Computed values

According to r2SCAN, KVO3 in Pbcm (remark: of the electrons alone, at long wavelengths) has a refractive index anisotropy (Δn) of 0.124. As measured, KVO3 (Pbcm) has a size of the birefringence of 0.142.
At the r2SCAN level, LiIO3 in P63 (remark: of the electrons alone, at long wavelengths) shows a refractive index anisotropy (Δn) of 0.133. Experiment gives LiIO3 (P63) a size of the birefringence of 0.1406 (α, single crystal, at 1060 nm).
At the r2SCAN level, BaLa2ZnO5 in I4/mcm (remark: of the electrons alone, at long wavelengths) shows a refractive index anisotropy (Δn) of 0.0296.
At the PBEsol+U level, CdCl2-type Cl₂Fe (remark: of the electrons alone, at long wavelengths, on the crystal relaxed again in that) shows a refractive index anisotropy (Δn) of 0.302.
At the r²SCAN+rVV10 with independent particles and G0W0's gap, at 589 nm level, gamma-CuI (structure from r2SCAN with the rVV10 vdW correction) shows a refractive index anisotropy (Δn) of 0.000.